DFT (r2SCAN) run on Y4ZrAl5 in P4/mmm finished: density of electronic states at ε_F = 0.37 per eV per atom
DFT (r2SCAN) run on YScPdCu in F-43m finished: mean Y Bader volume = 15.2 Å³, mean Sc Bader volume = 12.1 Å³, mean Pd Bader volume = 27.8 Å³, mean Cu Bader volume = 22.3 Å³
r2SCAN+rVV10 run on SrAu2SnS4 in I222 finished: m_e* = 0.42 m_e
DFT (r2SCAN) run on YScZn4 in F-43m finished: reflectance dip wavelength = 440 nm, minimum reflectance of the dip = 35 %
DFT (r2SCAN) run on La4RhGa12 in Im-3m finished: V/N = 20.6 Å^3/atom
r2SCAN+rVV10 run on Cs2CeS2Cl2 in I4/mmm finished: shortest Ce–S bond length = 2.65 angstrom, shortest Ce–Cl bond length = 2.76 angstrom, shortest Cs–Cl bond length = 3.47 angstrom
DFT (r2SCAN) run on La2Zn2Ga in Cmmm finished: 5d orbital population per La atom (occupied states) = 2.5, occupied La 5d band centre relative to E_F = -1.76 eV, 4f orbital population per La atom (occupied states) = 0.2, occupied La 4f band centre relative to E_F = -1.04 eV, 3d orbital population per Zn atom (occupied states) = 9.9, occupied Zn 3d band centre relative to E_F = -7.29 eV
DFT (r2SCAN) run on YCo2Ni in R-3m finished: bulk resistivity times mean free path along the axis where the product is largest = 73.8 ×10⁻¹⁶ Ω m²